Calculated properties

We ran DFT-PBEsol on Sr2HfZrO6 (space group Pmm2) (at 6 GPa) and found that its mean electron mass is 0.54 m_e.